Simulation summary

In-Ga-Zn oxide (amorphous, 3:2:1 metal atomic ratio), O atom (bonded to 1 In and 2 Ga; 2.72 Å from the defect) at an O vacancy holding one H (charge -1; as H on metal; the missing O was bonded to 2 In and 1 Ga; nearest metals In at 1.9 Å, In at 2.1 Å, Ga at 2.4 Å, Ga at 3.3 Å and Ga at 3.4 Å)
functional: LAK on r2SCAN geometries
remark: such values missed their lab check; a learned potential made the glass; it may ionize in a larger cell; metals trap two of the electrons, and in HSE06 such forms are almost never as stable as charge +1
quadrupole coupling C_Q of ¹⁷O: 5.06 MHz

diffusion of O along the (11-23)[1-100] symmetric tilt GB in hcp Ru
functional: DFT (PBEsol)
remark: the same calculation in r2SCAN missed its lab check
activation energy including any defect formation (along [1-100]): 0.73 eV
activation energy including any defect formation (along [11-2-2]): 1.05 eV
activation energy in the easiest direction minus the bulk's: -0.30 eV
activation energy in the easiest direction minus the bulk's, plus the segregation energy: -2.20 eV

clean (111) surface of Cu2O, Si atom (bonded to 2 N and 2 C) of intact adsorbed SiMe2(NMe2)2, coverage 0.81 per nm²
functional: r2SCAN ΔSCF on r2SCAN+rVV10 geometries
remark: not checked against measurements; another termination may be more stable; the surface is metastable, as it has a lower form
core-level Si 2p3/2 binding-energy shift (relative to Si bonded to 2 N and 2 C in gaseous SiMe2(NMe2)2): 0.71 eV
initial-state part of the Si 2p3/2 shift (relative to Si bonded to 2 N and 2 C in gaseous SiMe2(NMe2)2): 1.99 eV
final-state (screening) part of the Si 2p3/2 shift (relative to Si bonded to 2 N and 2 C in gaseous SiMe2(NMe2)2): -1.28 eV

NbAl3 [I4/mmm], D022 structure, in biaxial tension in (100), equal strains in the plane, free along its normal
functional: DFT (r2SCAN)
lowest phonon frequency (over a small supercell's wavevectors without the translations, negative if imaginary, at 6% biaxial strain): 3.27 THz
lowest phonon frequency (over a small supercell's wavevectors without the translations, negative if imaginary, at 8% biaxial strain): 2.68 THz

bare Rh(111), ordered monolayer of the phosphonic acid C18H39O3P (R-PO(OH)2 → RPO3* + H2, R = octadecyl), 4.02 molecules per nm², 1 per cell
functional: r2SCAN+rVV10 on rev-vdW-DF2 geometries
remark: not checked against measurements
reaction energy per molecule (from the uncoated surface and the gas, negative if favourable): -2.55 eV
work function of the uncoated surface: 5.24 eV

gas-phase dissociation V(SMe)4⁺ → V(SMe)3⁺ (rearranged) + SMe
functional: ωB97M-V//ωB97X-D3(BJ)
remark: not checked against measurements; the double hybrid and the other functionals disagree
dissociation energy at 0 K: 2.20 eV

reaction Al(N(CH3)2)3* → Al(N(CH3)2)2* + N(CH3)2* on Al-terminated θ-CuAl2(001) precovered with 2.2 dmap per nm², 1.83 nm² cell, dmap: 1-dimethylamino-2-propoxide
functional: RPBE//rev-vdW-DF2
remark: the surface itself rearranges; the layer rearranges into a higher form than its reference, and a lower one may exist
energy of the transition state less that on the clean surface, both relative to the gas: 2.94 eV

amorphous In-Ga oxide (In:Ga = 1:2), Ga atom (with a share of the trapped electrons; neighbours O at 1.85, 1.96 and 1.98 Å; nearest metal In at 2.73 Å; 2.54 Å from the defect) at interstitial H (charge -1; as a hydroxyl; nearest metals Ga at 2.4 Å, Ga at 2.5 Å, Ga at 2.5 Å, In at 2.9 Å and Ga at 3.2 Å)
functional: LAK on r2SCAN geometries
remark: such values missed their lab check; a learned potential made the glass; metals trap two of the electrons, and in HSE06 such forms are almost never as stable as charge +1
quadrupole coupling C_Q of ⁷¹Ga: 24.5 MHz
field-gradient asymmetry η: 0.59

third transition state in the aqueous cleavage of the Si-Si bond of Si(SiH3)F2-SiH3 (a cluster model of silicon) by F⁻, 4 further explicit waters, etchant at 1 mol/L, associative path; at this point: Si-O forms and 2 H transfers
functional: B3LYP-D4/C-PCM
Si-Si distance (bond to the leaving group): 4.292 Å
magnitude of the imaginary frequency: 1089 cm-1
Si-O distance (forming bond): 1.929 Å
angle between the forming bond and the bond to the leaving group: 80 degrees

bare (0001)-oriented slab of hexagonal La2O3, Si atom (in SiH3; bonded to 3 H, and to O of the surface) of reacted Si2H6 (split into SiH3 (on O) and SiH3 (on La)), coverage 0.83 per nm²
functional: PBEsol ΔSCF on r2SCAN+rVV10 geometries
remark: its lab check passed, but had no case like this; other products may be lower; a little less sure, as it converged slowly
core-level Si 2p3/2 binding energy (from the vacuum level of the adsorbate-free surface, calibrated to one measured line): 105.71 eV

2H-MoSe2 [P63/mmc], interstitial Mn
functional: r2SCAN+rVV10 with HSE06 band edges
remark: a lower state may be missing; such peaks were too low in GaN
emission peak if radiative (hole capture at charge +1): 0.91 eV

hydroxylated α-Al2O3(0001), with 15.3 bridging OH per nm², C atom (bonded to 3 H and N; one of 6 alike) of intact adsorbed In(NMe2)3, coverage 0.73 per nm²
functional: PBEsol ΔSCF on r2SCAN+rVV10 geometries
remark: its lab check passed, but had no case like this
core-level C 1s binding energy (from the vacuum level of the adsorbate-free surface, calibrated to one measured line): 289.93 eV

arsenic vacancy near the Al2O3/In0.5Ga0.5As(110) interface, 3.1 Å into the In0.5Ga0.5As from interface 1, the upper (110) face of In0.5Ga0.5As against Al2O3, at a site bonded to 2 Ga + 2 In, Fermi level at the VBM of In0.5Ga0.5As, against grey As
functional: HISS
remark: one site in one model; includes a wider rearrangement of the stack; not checked against measurements
formation energy (charge 0): 2.36 eV

Hf1 N1 [Fm-3m, No. 225], Ga dopant on a N site (GaN), rich limits set by the pure elements or spontaneous vacancies, ignoring other compounds
functional: DFT (r2SCAN)
remark: not checked against measurements
solution energy (Hf-rich, Ga from bulk Ga): 3.49 eV
solution energy (N-rich, Ga from bulk Ga): 4.38 eV

amorphous oxide of In and Zn in the atomic ratio 1:5, O atom (neighbours Zn at 1.89 Å (which has 4 O), Zn at 1.96 Å (4 O), Zn at 2.00 Å (5 O), Zn at 2.18 Å (5 O)), defect-free, quenched sample 4, 1 eV broadening, energy scale calibrated to ZnO's measured peak
functional: r2SCAN with half a core hole
remark: such values missed their lab check; a learned potential made the glass
onset of the O K-edge absorption (where the cross-section reaches 0.25 Mb): 531.82 eV
centroid of the O K-edge absorption (over 528 to 548 eV): 538.83 eV
peak energy of the O K-edge absorption (1st of 3 peaks): 535.4 eV
peak energy of the O K-edge absorption (2nd of 3 peaks): 538.4 eV
peak energy of the O K-edge absorption (3rd of 3 peaks): 543.7 eV

monoclinic HfO2 [P21/c], Mg on Hf's site next to a vacancy of O, on the O site with 3 Hf neighbours at a mean 2.08 Å, net spin 0 μB at charge 0 and 1 μB at charge -1, in a metastable form at charge 0
functional: DD-r2SCAN + one-dimensional multiphonon theory with HSE06 coupling
remark: such values missed their lab check badly, and real capture can be far faster
direct multiphonon capture cross-section at 300 K (electron capture at charge 0): 3.9e-16 cm²

monoclinic HfO2(001) slab supported on non-crystalline SiO2, Hf atom (bonded to 6 O at 2.00 to 2.14 Å; 2.3 Å from the defect's centre; 4.2 Å into the monoclinic HfO2 from the interface) at an O vacancy (charge +2; 2.5 Å into the monoclinic HfO2 from the interface) in a stack
functional: PBEsol ΔSCF on HSE06 geometries
remark: atoms' shifts narrowly missed their lab check; one small model of the interface; the frozen core made Hf's shifts 21% too large in test molecules
core-level Hf 4f binding-energy shift (relative to the mean line inside the monoclinic HfO2 without the defect): 0.24 eV
initial-state part of the Hf 4f shift (relative to the mean line inside the monoclinic HfO2 without the defect): 0.17 eV
final-state (screening) part of the Hf 4f shift (relative to the mean line inside the monoclinic HfO2 without the defect): 0.07 eV

N2 as a molecular interstitial in an amorphous oxide with cation composition Ga:Zn = 1:5, mean over sites beside voids
functional: HSE06 + transition-state theory with r2SCAN prefactors
remark: a learned potential made the glass; not checked against measurements; a lower hop is often missed; one hop doesn't show how mobile it is
log10 of the lowest-barrier hop's rate per second (charge 0, N2 moves to another place, at 100 °C): -7.6
log10 of the lowest-barrier hop's rate per second (charge 0, N2 moves to another place, at 250 °C): -1.7
log10 of the lowest-barrier hop's rate per second (charge 0, N2 moves to another place, at 400 °C): 1.5

a-SiO2 surface at a coverage of 4.1 OH/nm², band of the bend of OH bonded to Si (the 2nd highest in wavenumber of 3 such; one mode per cell) at the reacting site before the step O-H* + SiMe3(OMe) → O-SiMe2(OMe)* + CH4, 1.5 nm² cell
functional: DFT (PBEsol)
remark: such values missed their lab check in r2SCAN+rVV10; one small patch, and a learned potential made the glass
harmonic wavenumber: 908 cm-1

AlF3(s) [R-3c], etch reaction AlF3(s) + 3 Htfac(g) → Al(tfac)3(g) + 3 HF(g) (tfac = trifluoroacetylacetonate)
functional: HSE06-D3(BJ)//r2SCAN+rVV10
remark: only r2SCAN+rVV10 has a lab check's verdict
overall reaction energy per atom removed: 1.84 eV

the gas-phase reaction MoH2Cp2 + cyclo[NHSiH2NHSiH2] → MoH(NHSiH2NHSiH3)Cp2, second reactant: a molecular model of a silazane ring of two Si; surface modeled: silicon nitride
functional: ωB97M-V on a saddle from the learned potential OrbMol-v2
remark: not checked against measurements; DFT didn't confirm this saddle; a structure keeps a stray imaginary mode
transition-state electronic energy relative to the separated reactants (singlet path): 162.1 kJ/mol

amorphous In-Ga-Zn oxide (In:Ga:Zn = 1:2:1), Ga atom (bonded to 4 O at 1.80 to 1.92 Å), defect-free, quenched sample 7
functional: LAK on r2SCAN geometries
remark: such values missed their lab check; a learned potential made the glass; the sign means little, as η is near 1
quadrupole coupling C_Q of ⁷¹Ga: -18.4 MHz

B at the Cu/α-Al2O3 coincidence phase boundary, (111) plane of Cu against the Al-terminated (0001) plane of α-Al2O3, one solute atom per 0.72 nm², matched at 13:4 surface cells, rotated by 13.9°, Al2O3 strained by -4.2% and -4.2%
functional: RPBE
remark: not checked against measurements; an idealized interface, with no sites tried inside the Al2O3; the cell's two interfaces act on each other across the thin layer; a lower, rearranged form isn't counted
segregation energy from an interstitial site in bulk Cu (negative if bound) (most stable site): -2.24 eV

HfO2, polar orthorhombic Pca21 structure, O sublattice 3.12% vacant with no charge compensation, (001) film at +2% biaxial strain, Hf32O62 cell, uniform polarization reversal with the polar and spacer layers swapping roles
functional: HSE06 on r2SCAN+rVV10 geometries
remark: not checked against measurements; the path passes a structure below both polar states
switching barrier: 26.2 meV per formula unit

a-Si3N4 with 4.3 NH2/nm² and 4.3 NH/nm², etch step (*N)SiF3 + HF(g) → *NH + SiF4(g) (HF breaking the last Si-N back bond, with a neighbouring group of the surface as the proton's relay; once the site has reacted with 2 HF), at the Si that starts bonded to F at 1.57, F at 1.58, F at 1.59 and N at 1.68 Å, whose 1.68 Å bond breaks, 1.16 nm² cell
functional: HSE06-D3(BJ)//r2SCAN+rVV10
remark: not checked against measurements; its edge-sharing tetrahedra may be unusually reactive; one patch of a glass that a learned potential made; one site of one small amorphous model; the reference surface relaxed to a lower form; the surface is metastable, as it has a lower form
reaction energy (from the separated reactants to the separated products): -0.59 eV
reaction energy (from the separated reactants to the adsorbed products, before desorption): -1.00 eV
desorption energy of the gaseous product: 0.40 eV

rhombohedral LaAlO3 [R-3c, No. 167], Hf-vacancy pair (HfAl–VO), in its lowest form at each charge
functional: hybrid DFT (HSE06)
remark: rough, as the host's stress is far from linear; not checked against measurements
relaxation volume (charge -1, Fermi level at the valence band top): 13.5 Å³
relaxation volume (charge -1, Fermi level at the conduction band bottom): 15.0 Å³

amorphous Al2O3 on amorphous InGaZn4O7, O atom (bonded to 1 Al at 1.81 Å, 1 Ga at 1.92 Å and 2 Zn at 1.96 to 2.26 Å; 2.8 Å from the defect's centre; 0.3 Å into the amorphous Al2O3 from the interface) at an O vacancy with added N (charge -1; 0.9 Å into the amorphous InGaZn4O7 from the interface) in a stack
functional: r2SCAN ΔSCF on HSE06 geometries
remark: atoms' shifts narrowly missed their lab check; one small model of the interface
core-level O 1s binding-energy shift (relative to the mean line inside the amorphous Al2O3 without the defect): -0.55 eV

silicon nitride wet-etch step in which H2O cleaves the Si-N bond of the model cluster Si(NH2)2(OH)-NHSiH3 in aqueous solution, 4 further explicit waters, in pure water, associative path
functional: LC-ωPBE-D3(BJ)/SMD//B3LYP-D4
remark: this method missed its lab check
Gibbs energy of the reactant complex relative to the separated reactants (25 °C): 12.4 kJ/mol
Gibbs energy of the first transition state relative to the separated reactants (Si-O forms, 25 °C): 55.5 kJ/mol
Gibbs energy of the first intermediate relative to the separated reactants (adduct, 25 °C): 51.4 kJ/mol
Gibbs energy of the second transition state relative to the separated reactants (2 H transfers, 25 °C): 49.2 kJ/mol
Gibbs energy of the second intermediate relative to the separated reactants (adduct, 25 °C): -6.1 kJ/mol
Gibbs energy of the third transition state relative to the separated reactants (H transfer, 25 °C): 31.4 kJ/mol

gas-phase dissociative ionization e⁻ + CoCl2(OMe2) → CoCl2⁺ + Me2O + 2 e⁻
functional: CCSD(T)//ωB97X-D3(BJ)
remark: not checked against measurements
thermochemical threshold energy at 0 K: 11.60 eV

m-ZrO2, Be dopant on a Zr site (BeZr), charge -1, spin 1/2, about C1 symmetry, nucleus: Zr with 7 O at 2.04 to 2.27 Å, 2.27 Å from the atom with the most spin
functional: PBEsol on HSE06 geometries
remark: this charge is never the stable one
quadrupole coupling eQVzz/h of ⁹¹Zr: -24.2 MHz
net spin on the atom (in its Voronoi cell): -0.005 electrons

pristine (111) facet of Ir, ordered monolayer of the phosphonic acid C18H39O3P (R-PO(OH)2 → RPO3H* + ½ H2, R = octadecyl), 3.93 molecules per nm², 1 per cell
functional: rev-vdW-DF2
remark: this kind of calculation missed its lab check; such changes were mostly too negative
change in work function on coating: -2.11 eV

pristine (110) facet of Ta, ordered monolayer of the phosphonic acid C7H9O3P (R-PO(OH)2 → RPO3H* + ½ H2, R = benzyl), 4.35 molecules per nm², 2 per cell
functional: rev-vdW-DF2
remark: not checked against measurements
reaction energy per molecule (from the uncoated surface and the gas, negative if favourable): -3.41 eV
reaction energy per area (from the uncoated surface and the gas, negative if favourable): -14.8 eV/nm²
work function of the uncoated surface: 4.98 eV